DFT results

[HSE06] Mg-for-Hf substitution in the TiN(001)/a-HfO2/TiN(001) stack (excess O: 5.2 nm⁻²), 3.1 Å from the electrode's outer plane at interface 1, in the amorphous HfO2, at a site bonded to 1 N + 7 O, 8.6×10¹³ per cm² (remark: one site in one model): number of electrons the electrode gains from the defect, from Bader analysis = -0.72, Bader charge of the Mg atom = 1.76 e
[DD-RSH-CAM] m-HfO2, Cr interstitial (remark: a lower state may be missing; this method missed its lab check): max. stable charge state q = 4 e, minimum stable charge q_min = -1 e
[DD-PBE0 on r2SCAN+rVV10 geometries] TiO2 (rutile phase, 8-f.u. supercell, 1 Ti replaced with Zr), (110)-oriented film under 0% biaxial strain, space group C2/m (remark: not checked against measurements; for one orientation of the dopants): computed band gap = 3.2 eV
[ωB97X-D3(BJ)] gaseous SeBr4⁺, doublet, rearranged, cation of: selenium tetrabromide: Hirshfeld charge on Se = 0.42 e, least positive Hirshfeld partial charge among the bromine atoms = 0.10 e, most positive bromine Hirshfeld atomic charge = 0.19 e, net Hirshfeld spin population at the Se site = 0.59, lowest Hirshfeld spin population on a single Br atom = 0.03, maximum Hirshfeld atomic spin population for Br = 0.15
[ωB97M-V/C-PCM//B3LYP-D4] aqueous reaction of HCl with Ge(OH)3-NH2 (a model cluster for the oxidised surface of germanium nitride) that breaks the Ge–N bond, explicit solvation by 3 extra waters, 1 molar etchant in preassociated form, associative channel (remark: this method missed its lab check): Gibbs free energy barrier at 25 °C (largest rise from the reactants or any preceding minimum, including off-path minima) = 36.4 kJ mol⁻¹, log10(k_Eyring/s⁻¹) per bond at 25 °C with 1 mol/L pre-associated etchant = 6.4
[LDA on r2SCAN+rVV10 geometries] unsupported ultrathin film of alpha-phase Al2O3 (corundum, R-3c) consisting of 8 cation layers parallel to (10-10), indices in the a, b, c = 4.8, 4.8, 13.0 Å setting, adsorbate-free (remark: not checked against measurements): surface energy σ (mean of both faces) = 2.6 J/m^2, energy relative to the bulk α (corundum, R-3c) phase = 621.6 meV per cation, abs(E_vac(top face) − E_vac(bottom face)) = 0.00 eV
[RPBE on rescaled PBEsol geometries] cubic Cu (Fm-3m, #225), (553) surface plane, stepped surface with (111) terraces, unreconstructed (remark: not checked against measurements): electron work function = 4.4 eV [measured: Cu (fcc, Fm-3m): work function 4.65 eV (polycrystal, photoelectric)]
[r2SCAN] Cu→Al substitution (Cu in place of Al) at the Σ3 (112)[1-10] symmetric tilt GB in CsCl-structure IrAl, solute at its minimum-energy site, area per solute 0.88 nm²: shortest Cu–Al interatomic distance involving the solute = 2.44 angstrom, shortest Cu–Ir interatomic distance involving the solute = 2.60 angstrom, Bader charge of the copper solute = 0.07 e, Cu solute Voronoi volume = 14.1 Å³